Q: What does r2SCAN meta-GGA give for wurtzite GaN containing 33.3 at.% indium relative to total cations (film orientation (0001), +3% biaxial strain, single quasi-random Ga32In16N48 supercell, mono-domain) (remark: the same calculation in r2SCAN+rVV10 missed its lab check)?
A: The piezoelectric constant d33,f of a clamped film (along its normal) is 5.04 pm/V.

Task: estimate the r²SCAN+rVV10 result for Hf0.5Zr0.5O2 in space group Pca2₁ (No. 29) (biaxially strained (0%) (111) film, one Hf16Zr16O64 special quasi-random supercell, monodomain state, direction 1 the long axis and direction 3 the polar axis, with P measured from fluorite) (remark: not checked against measurements).
Answer: piezoelectric constant d33,f of a clamped film (along its normal) -2.18 pm/V

Task: estimate the r²SCAN+rVV10 result for Pca2₁ Hf0.5Zr0.5O2 with 18.8% Ti on the cation sites (fully relaxed, one Hf13Zr13Ti6O64 special quasirandom structure (SQS), single-domain, x_1 along the long axis and x_3 along P, with P referenced to fluorite) (remark: not checked against measurements).
Answer: piezoelectric constant d33,f of a clamped film (along c) -8.08 pm/V

Q: What does r2SCAN meta-GGA give for wurtzite ZnO containing 16.7 at.% magnesium relative to total cations (film orientation (0001), -1% biaxial strain, single quasi-random Zn40Mg8O48 supercell, mono-domain) (remark: the same calculation in r2SCAN+rVV10 missed its lab check)?
A: The piezoelectric constant d33,f of a clamped film (along its normal) is 5.12 pm/V.